When a (110) film of LaIn (about 14 Å thick, with Ga for the outermost In) is calculated with r2SCAN, the calculated band-gap energy is 0.00 eV.
When tetragonal MnIn (P4/mmm, #123) is calculated with PBEsol, the magnetization M is 1.38 μB/atom.
We ran r2SCAN+SOC on a monoclinic HfNb<sub>2</sub>MoC<sub>4</sub>(010) slab (C2/m, #12) (7.9 Å film) and found that its electron work function is 3.70 eV.
We ran r2SCAN0 on a neutral Cd-on-Hg antisite (site 1 of 2) in CdHgZnSe3 (P1) (24-atom cell) and found that its calculated largest gap near E<sub>F</sub> is 2.129 eV and its calculated E<sub>gap</sub> (HOMO-LUMO) is 2.129 eV.
We ran optPBE-vdW on Bi substituting for Ti (site 3 of 3) in Hf2ZrTi3N6 (Cm) (16.7% Bi) and found that its DOS within ~0.4 eV of E<sub>F</sub> is 0.392 states/eV per atom.
When a tetragonal YB<sub>2</sub>C<sub>2</sub>(101) slab (I4/mcm, #140) (12.7 Å film) is calculated with optB86b-vdW, the DOS within ~0.2 eV of E<sub>F</sub> is 0.161 states/eV per atom.
We ran HSE06 on a tetragonal Nb<sub>3</sub>Ge<sub>2</sub>(100) slab (P4/mbm, #127) (6.8 Å film) and found that its calculated band-gap energy is 0.00 eV.
When a substitutional indium impurity at the gallium site (In<sub>Ga</sub>) in chalcopyrite AgGaS<sub>2</sub> (I-42d, #122) (6.25% In) is calculated with HSE06, the calculated largest gap near E<sub>F</sub> is 2.172 eV and the calculated E<sub>gap</sub> (HOMO-LUMO) is 2.172 eV. When undoped AgGaS2 (chalcopyrite, I-42d) is measured, the band gap is 2.7 eV (298 K).
We ran LAK on Ta2MoCN2 (Pm, #6) and found that its calculated band-gap energy is 0.00 eV.
When MgP4 (P21/c) is calculated with GW (G0W0@r2SCAN), the calculated band-gap energy is 1.34 eV.
When a cubic TiMnIrZn(110) slab (F-43m, #216) (4.2 Å film) is calculated with mBEEF (remark: doubtful), the magnetization M is 0.77 μB/atom.
When a substitutional antimony impurity at the aluminum site (Sb<sub>Al</sub>) (6-fold site) in delta-Al<sub>3</sub>Ni<sub>2</sub> (1 in 18) is calculated with BEEF-vdW, the DOS within ~0.4 eV of E<sub>F</sub> is 0.281 states/eV per atom.
When orthorhombic Ba<sub>2</sub>SiTe<sub>4</sub> (Ama2, #40) is calculated with PET-OMat-S (machine-learned potential), the bulk modulus B is 19 GPa.
When Zn substituting for Hg (site 1 of 3) in Cd2Hg5Te7 (I-4m2) (1 in 10) is calculated with GAM (remark: doubtful: it includes the strain energy of another functional's geometry), the energy of substitution is -0.49 eV.
When triclinic Ru<sub>3</sub>Pt<sub>3</sub>Ag<sub>4</sub>Cu<sub>4</sub> (P-1, #2) is calculated with r2SCAN, the E<sub>form</sub> is 0.13 eV per atom.
We ran r2SCAN on a neutral niobium antisite on the aluminum site (Nb<sub>Al</sub>) in tetragonal Nb<sub>3</sub>Ru<sub>4</sub>Al (P4/mmm, #123) (32-atom cell, from the pure elements) and found that its defect formation enthalpy ΔH<sub>f</sub> is 1.51 eV.
When a trigonal Zn<sub>6</sub>S<sub>5</sub>Se(10-10) slab (P31m, #157) (17.2 Å film) is calculated with GAM, the E<sub>vac</sub> − E<sub>VBM</sub> is 6.10 eV.
When an orthorhombic SrAg<sub>2</sub>In<sub>5</sub>(100) slab (Immm, #71) (11.0 Å film) is calculated with PBEsol, the electron work function is 3.99 eV.
When hexagonal BaCaRh<sub>6</sub>Ge<sub>4</sub> (P6/mmm, #191) is calculated with r2SCAN, the E<sub>form</sub> is -0.71 eV per atom.
When a tetragonal Zn<sub>2</sub>OS(110) slab (I-42d, #122) (8.7 Å film) is calculated with HSE06, the avg. NN distance r<sub>NN</sub> is 2.024 Å, the vertical distance between the film's topmost and bottommost nuclei is 7.538 Å and the minimum nearest-neighbour distance is 1.860 Å.
We ran HISS on the neutral nitrogen vacancy (V<sub>N</sub>) (next to 2 Hf and 4 Ti) in monoclinic HfTi<sub>4</sub>C<sub>2</sub>N<sub>3</sub> (C2/m, #12) (30-atom cell) and found that its DOS within ~0.4 eV of E<sub>F</sub> is 0.236 states/eV per atom.
When a sheet of InAlS3 (Cmc21) (1 layer) is calculated with rVV10, the cleaving energy is 0.33 J m⁻².
When monoclinic SrZrAs<sub>2</sub>O<sub>8</sub> (C2/m, #12) is calculated with PBEsol, the bulk modulus B is 53 GPa.
When an orthorhombic PdAl<sub>3</sub>(100) slab (Pnma, #62) (10.1 Å film) is calculated with r2SCAN+D3(BJ) (remark: doubtful: the cells may differ in a second way, such as a distortion that only some of them made, so their differences needn't come from the stated change), the DOS within ~0.2 eV of E<sub>F</sub> is 0.315 states/eV per atom.
When a monoclinic Zr<sub>6</sub>C<sub>5</sub>O(010) slab (C2/m, #12) (14.8 Å film) is calculated with r2SCAN, the avg. NN distance r<sub>NN</sub> is 2.255 Å, the vertical distance between the film's topmost and bottommost nuclei is 13.11 Å and the minimum nearest-neighbour distance is 2.190 Å.
We ran r2SCAN on a substitutional aluminum impurity at the germanium site (Al<sub>Ge</sub>) (site 3 of 7) in monoclinic Ge<sub>7</sub>C (Pm, #6) (1 in 28) and found that its DOS within ~0.4 eV of E<sub>F</sub> is 0.111 states/eV per atom.
We ran HSE06 on a substitutional calcium impurity at the magnesium site (Ca<sub>Mg</sub>) in antifluorite Mg<sub>2</sub>Ge (1 in 16) and found that its calculated largest gap near E<sub>F</sub> is 0.654 eV and its calculated E<sub>gap</sub> (HOMO-LUMO) is 0.654 eV. When undoped Mg2Ge (Fm-3m) is measured, the band gap is 0.55 eV (polycrystal, thermal gap, extrapolated to 0 K).
When a substitutional lithium impurity at the silver site (Li<sub>Ag</sub>) in monoclinic Mo<sub>7</sub>Ag (C2/m, #12) (1 in 4) is calculated with HISS, the DOS within ~0.4 eV of E<sub>F</sub> is 0.447 states/eV per atom.
When a cubic LiMgPtSb(110) slab (F-43m, #216) (4.6 Å film) is calculated with PBEsol, the DOS within ~0.2 eV of E<sub>F</sub> is 0.358 states/eV per atom.
We ran BEEF-vdW on PbCuF4 (C2/m) and found that its magnetization M is 0.17 μB/atom.
We ran HSE06 on a neutral H interstitial in UBC (Cmcm) (24-atom cell, from the pure elements) (remark: doubtful: it includes the strain energy of another functional's geometry) and found that its defect formation enthalpy ΔH<sub>f</sub> is 0.34 eV.
When the neutral carbon vacancy (V<sub>C</sub>) (next to 3 Ta and 3 W) in rhombohedral Ti<sub>2</sub>WTa<sub>2</sub>C<sub>5</sub> (R3m, #160) (40-atom cell) is calculated with HISS, the DOS within ~0.4 eV of E<sub>F</sub> is 0.253 states/eV per atom.